Simulation summary

Formula, Space group, measured, Method, Remark, Result
rhombohedral HfMnCu3Zn, R3m, -, DFT-LDA, not the ground state, net moment 0.4 μB per atom
zinc-blende BeS, F-43m, band gap 5.5 eV, GLLB-SC, -, theoretical band gap 5.0 eV
rhombohedral Hg3Sn2Se4Te, R3m, -, DFT-LDA, doubtful, density of states within about 0.2 eV of the Fermi level 0.372 states/eV per atom
orthorhombic Pd3Cu, Pmm2, -, DFT (PBEsol), -, lowest optical phonon at the zone centre (negative if imaginary) 81.82 cm⁻¹; electron-phonon coupling constant λ 0.344; electrons' mean free path at 300 K 5.844 nm